product complex for the gas-phase ligand-exchange reaction MoO2I2 + Si2H6 → MoH(O)2I + SiH3SiH2I, singlet state by ωB97X-D3(BJ) → Mo-I distance (bond that the reaction breaks) 2.85 Å, Mo-I Mayer bond order (bond that the reaction breaks) 0.60, Si-H distance (bond that the reaction breaks) 2.67 Å, Si-H Mayer bond order (bond that the reaction breaks) 0.00, Mo-H distance (bond that the reaction forms) 1.71 Å, Mo-H Mayer bond order (bond that the reaction forms) 0.84
vapor-phase conversion of AlH(CH3)2 and Zn(C2H5)2 into Al(C2H5)(CH3)2 and ZnH(C2H5) by exchange of ligands by r²SCAN-D4//ωB97X-D3(BJ) (remark: not checked against measurements) → reaction enthalpy at 298 K -19.7 kJ/mol
4H-carborundum, manganese-for-silicon substitution, 4H structure, k site of the Si sublattice, defect charge -2, 5 unpaired spins, 1E20 defects/cm3, scattering by free electrons and holes omitted, mean over crystal directions by HSE06 (partly with r²SCAN force constants) + T-matrix and Boltzmann transport (remark: the same calculation in r2SCAN missed its lab check on dopants that give free carriers; the defect's scattering is probably a little low; leaves out scattering by the defect's spin or reorientation) → lattice thermal conductivity at 200 K 388 W/(m K), lattice thermal conductivity at 400 K 157 W/(m K), lattice thermal conductivity at 600 K 105 W/(m K)
gaseous hexafluorobutadiene (C4F6), C atom (bonded to 2 F and C; one of 2 alike), isolated-molecule calculation by r²SCAN+rVV10 → bond length C-F 1.31 Å, bond length C-C 1.33 Å
gaseous MnI(CO)2⁻, quartet, anion of: dicarbonyliodomanganese by B2GP-PLYP-D3(BJ)//ωB97X-D3(BJ) (remark: the doublet is spin-contaminated, so the true gap may differ much) → electronic energy of the doublet relative to the quartet 0.03 eV
F occupying the oxygen site in amorphous 1:3:6 In-Ga-Zn oxide, Fermi level at the conduction band edge, reference states ½F2 and ½O2, oxygen site with original nearest neighbors Ga (1.87 Å) and Zn (1.97, 2.05, 2.05 Å) by DFT-r2SCAN (remark: a learned potential made the glass; not checked against measurements; one site in one model; includes a lasting rearrangement of the glass) → formation energy (charge +1) -0.87 eV
HCOOH adsorbate on a bare m-HfO2(-111) slab, coverage 0.76 per nm², reacted: split into CHO2 (on Hf) and H (on O), 1 O-H bond opened by r²SCAN+rVV10 (remark: other products may be lower) → reactive adsorption energy from the gas (negative if exothermic) -2.93 eV
AlI3/Al3Ta(110) (Al-terminated) by rev-vdW-DF2 → zero-point energy change on adsorption 0.01 eV, net Bader charge on the adsorbate -0.92 e, work function change on adsorption (one adsorbate per 1.4 nm²) 0.32 eV, highest harmonic wavenumber of the adsorbate 287 cm-1